Calculated properties

At the r2SCAN with HSE06 band edges level, Sb at the In position in zinc indium gallium oxide (ZnInGaO4) (R3m, no. 160) (under the most favourable growth conditions for the dopant, Δμ_Sb = -0.29 eV and Δμ_In = -1.38 eV relative to the elemental phases) (remark: not checked against measurements) shows an E_f(q = +2, EF = E_VBM) of -4.51 eV and a formation energy with the Fermi level at midgap of -1.48 eV.
At the PBEsol ΔSCF on r2SCAN+rVV10 geometries level, a C atom (in C8H20HfO4; bonded to 3 H and C; C-C 1.52 Å; one of 3 alike) of reacted Hf(OEt)4 (split into C6H15HfO3 (on O) and C2H5O (on Si)) on OH-terminated amorphous SiO2 (4.1 OH nm⁻²) (surface concentration Γ = 0.34 nm⁻²) (remark: not checked against measurements; one small patch, and a learned potential made the glass; the surface is metastable, as it has a lower form; other products may be lower) shows a core-level C 1s binding-energy shift (relative to C bonded to 3 H and C in gaseous Hf(OEt)4) of -0.70 eV.